Within r2SCAN+U, double perovskite NiMnIn2O6 is found to have an energy gain ΔE of the spin-spiral (SS) state vs. the lowest collinear state of 0.0 meV per magnetic atom, a spin-spiral rotation angle per unit length of 0 ° per nm, an angle away from parallel or antiparallel alignment for the spiral's nearest rotating spins of 0.00 deg and a share of the cost of twisting the spins removed by exchange frustration of 35 %.